Task: estimate the HSE06+SOC result for electrons in AgZn2GaSe4 (I-42m).
Answer: maximum PF/τ at 300 K 1.4 ×10¹⁰ W/(m K² s), maximum PF/τ at 600 K 3.9 ×10¹⁰ W/(m K² s) and maximum PF/τ at 900 K 7.0 ×10¹⁰ W/(m K² s)

Task: estimate the r²SCAN result for cadmium sulfate (CdSO4) (Cmcm).
Answer: Cd rms displacement from equilibrium along a, ⟨u_a²⟩^(1/2), at 298 K 0.122 Å, Cd rms displacement from equilibrium along b, ⟨u_b²⟩^(1/2), at 298 K 0.109 Å, u_rms of Cd along c at 298 K 0.090 Å, S rms displacement from equilibrium along a, ⟨u_a²⟩^(1/2), at 298 K 0.080 Å, S rms displacement from equilibrium along b, ⟨u_b²⟩^(1/2), at 298 K 0.091 Å and u_rms of S along c at 298 K 0.094 Å